Calculated properties

monoclinic Sm2(CN2)3 (space group C2/m)
functional: HSE06
atomic volume: 13.6 A^3/atom

monoclinic samarium pyrogermanate (Sm2Ge2O7) (space group C2/m)
functional: HSE06
atomic volume: 14.8 A^3/atom

ThSbN (space group C2/m)
functional: HSE06
calculated band gap Eg: 0.00 eV

orthorhombic praseodymium gallate
functional: Boltzmann equation in r2SCAN
wave-like tunneling fraction of the lattice thermal conductivity at 300 K from the Boltzmann transport equation with r2SCAN: 10.00 %
ratio of κL in the most conductive direction to that in the least conductive at 300 K (Boltzmann transport, r²SCAN): 1.28
r2SCAN BTE phonon thermal conductivity κph in the direction of poorest heat conduction at 300 K: 5.08 W/(m K)
mean fractional phonon linewidth at T = 300 K from r²SCAN Boltzmann transport calculations: 2.70 %
average lattice thermal conductivity at 300 K from the Boltzmann transport equation with r2SCAN: 5.77 W/(m K)
average lattice thermal conductivity at 300 K for a grain size of 20 nm (r2SCAN): 2.68 W/(m K)